Within r2SCAN+rVV10, NpCl6 (R-3) is found to have a sizes of spin moments (with spin-orbit coupling, Np) of 1.23 μB.
Tl2CoNp3O12 (P-1) was studied in r2SCAN+U, where its sizes of spin moments (with spin-orbit coupling, Co) equals 2.88 μB and its net spin moment (with spin-orbit coupling) equals 5.87 μB per formula unit.
Tl3Zn2PdF9 (P-3m1) was studied in DFT (r2SCAN), where its sizes of spin moments (with spin-orbit coupling, Pd) equals 1.40 μB.
Within r2SCAN+rVV10, YMnTe3 (P21/m) is found to have a sizes of spin moments (with spin-orbit coupling, Mn) of 4.13 μB and a net spin moment (with spin-orbit coupling) of 4.07 μB per formula unit.
Tl3Sc2CrSe6 (C2/m) was studied in r2SCAN+rVV10, where its sizes of spin moments (with spin-orbit coupling, Cr) equals 2.94 μB.
Rb4CeAc3S8 (R-3m) was studied in r2SCAN+rVV10, where its sizes of spin moments (with spin-orbit coupling, Ce) equals 0.99 μB and its net spin moment (with spin-orbit coupling) equals 0.99 μB per formula unit.
GdCu2Sn2 (P4/nmm) was studied in DFT (r2SCAN), where its sizes of spin moments (with spin-orbit coupling, Gd) equals 7.12 μB.
Within r2SCAN+rVV10, KPuBr5 (C2/c) is found to have a sizes of spin moments (with spin-orbit coupling, Pu) of 3.81 μB.